Computed values

(0001) Pt₃Se₄ surface (space group R-3m, no. 166) | BEEF-vdW, on RPBE's structures | adsorption energy of O by BEEF-vdW 1.91 eV | adsorption energy of OOH by BEEF-vdW 4.16 eV | adsorption energy of O less that of OOH by BEEF-vdW -2.25 eV
TaGe2 (space group P6222), (11-21) surface | BEEF-vdW, on RPBE's structures | adsorption energy of O by BEEF-vdW -1.22 eV
Ta3Se4 (space group P63/m), (10-10) surface | BEEF-vdW, on RPBE's structures | adsorption energy of O by BEEF-vdW -2.76 eV | adsorption energy of OOH by BEEF-vdW 0.99 eV | adsorption energy of O less that of OOH by BEEF-vdW -3.75 eV
(110) YNi₄Si surface (space group Cmmm, no. 65) | BEEF-vdW, on RPBE's structures | adsorption energy of O by BEEF-vdW -2.26 eV | adsorption energy of C by BEEF-vdW 1.48 eV | adsorption energy of C less that of O by BEEF-vdW 3.74 eV